First-principles data

compound	theory	remark	migration barrier of the pair of substitutional Si and a vacancy on Rh sites [eV]
bulk diffusion of Si in Rh	PBEsol	the same calculation in r2SCAN missed its lab check	1.31